DFT results

When Cs2Mg2Zn6As3P3 (space group Fmm2) (Fmm2 configuration, 57% heteroatomic pairs) is calculated with r2SCAN, the calculated smallest direct gap is 0.615 eV.